compound & symmetry & case & method & remark & highest phonon wavenumber at q = 0 (without LO–TO splitting) [cm-1] \\
\hline
tetragonal YSc2InN & P4/mmm & +1.5% [110] uniaxial strain, lateral dimensions fixed & PBEsol & without LO-TO splitting & 480 \\